With optB88-vdW, we obtain for CB4Cl6O (R3m) (P = 1.5 GPa) (remark: doubtful) an average electron effective mass of 2.01 m0.

Calculations on C6H6Se6 (P21/c) with r2SCAN+D3(BJ) (remark: doubtful) yield an average electron effective mass of 1.96 m0.

Calculations on Ga8P7As (Fmm2) with mBJ (remark: doubtful) yield an average electron effective mass of 0.48 m0.

With rVV10, we obtain for C14H18Br2N2Pd (P-1) (P = 4 GPa) an average electron effective mass of 3.46 m0.

Calculations on InGa7Se5S3 (P3m1) (P = 1.5 GPa) with r2SCAN+D3(BJ) yield an average electron effective mass of 0.53 m0.

With non-SCC DFTB+LJ (tight binding), we obtain for C8H4N2 (P21/c) (P = 4.5 GPa) an average electron effective mass of 3.66 m0.

Calculations on AgTlMnTe2 (F222) with PBEsol (remark: doubtful) yield an average electron effective mass of 0.41 m0.

Calculations on AlHf2NbO8 (I-4m2) with LMBJ yield an average electron effective mass of 1.54 m0.